compound & symmetry & functional & enthalpy of formation [eV/atom] & measured \\
\hline
disodium metasilicate & Cmc2$_1$ & PBE+D3 & -2.42 & formation enthalpy = -363 kcal/mol (298 K) \\